Computed values

orthorhombic calcium tellurate (Pbcn)
functional: r²SCAN
mass per unit volume: 4.65 g/cc
ΔE vs. competing phases: -50 meV atom⁻¹
cohesion energy: 4.59 eV atom⁻¹

tetragonal LiSrWF8 (I-4)
functional: r²SCAN+U
atomic volume: 13 Å^3/atom

rhombohedral ZnIn2SnO6 (R3)
functional: a thermal average over PBEsol's bands (fitted to HSE06's, with spin-orbit coupling)
HSE06 hole conductivity mass m*_cond: 3.585 m_e

tetragonal Y4As3S (I4/mmm)
functional: r²SCAN+rVV10
current spin polarization P (majority minus minority): 0.00 %
root-mean-square Fermi speed ⟨v_F²⟩^(1/2): 8.18 10⁵ m/s
smallest principal plasma frequency: 3.74 eV
product of bulk resistivity and electron mean free path: 27.1 10⁻¹⁶ Ω m²
product of bulk resistivity and mean free path along the most favourable axis: 26.0 10⁻¹⁶ Ω m²
highest ρλ among the transport axes: 29.6 10⁻¹⁶ Ω m²

tetragonal AgZn2AlTe4 (I-42m)
functional: HSE06
calculated direct band gap: 1.98 eV
mass per unit volume: 5.39 g/cc
ΔE vs. competing phases: 5 meV atom⁻¹

tetragonal Au2ZnAl (P4mm)
functional: r²SCAN
ΔHf: -0.3 eV atom⁻¹

Na6HgBi5 (Cmmm), (010) surface
functional: r²SCAN
surface energy per unit area: 0.3 J m-2

PbMn7O12 (Im-3)
functional: r²SCAN, with independent particles
imaginary part of the film's refractive index at 193 nm: 1.26
refractive index n of the film at 193 nm: 1.96

orthorhombic KPbPS4 (Pnma), (310) face
functional: r²SCAN+rVV10
surface energy per unit area: 0.3 J m-2

In2TeSe2 (I41md)
functional: phonons at Γ and the response to a field (r²SCAN+rVV10)
static dielectric constant εs (AMSET input): 8.8
effective polar phonon frequency in energy units: 18 meV

rhombohedral MnZrO3 (R3c)
functional: HSE06
birefringence Δn (λ = 193 nm, HSE06 bands): 0.011
193 nm refractive index calculated with the HSE06 hybrid functional: 2.43

monoclinic La3Pd4Zn7 (C2/m)
functional: r²SCAN
net magnetic moment μ: 0.0 μB/atom

o'-phosphoric anhydride, (100) face
functional: r²SCAN+rVV10
surface energy per unit area: 0.4 J m-2

rhombohedral YBi3Se6 (R-3)
functional: r²SCAN+rVV10
mass per unit volume: 6.36 g/cc
ΔE vs. competing phases: 101 meV atom⁻¹
cohesion energy: 3.58 eV atom⁻¹

Tl2MoF5 (C2/c)
functional: HSE06
birefringence Δn (λ = 193 nm, HSE06 bands): 0.224
193 nm refractive index calculated with the HSE06 hybrid functional: 2.26

cubic V3Al2C (P4_132)
functional: r²SCAN
mass per unit volume: 4.97 g/cc
cohesion energy: 5.27 eV atom⁻¹
N(EF): 0.52 per eV per atom